Calculated properties

r2SCAN meta-GGA gives tetragonal OPb2SnSr (P4/mmm, #123) (remark: doubtful: the cell and its end members may not have kept one structure) an energy of mixing from Sr3SnO and Pb3SnO in the Pm-3m structure of -92.76 meV/atom.